Simulation summary

Mo (molybdenum)
functional: DFT (r2SCAN)
density of states within about 0.2 eV of the Fermi energy: 0.568 states/eV per atom
avg. Fermi velocity vF: 8.215 10⁵ m/s

monoclinic FeTiTe4 in P2/m, #10, (100)-plane biaxial strain: -2%
functional: rVV10
net magnetization: 0.00 Bohr magnetons per atom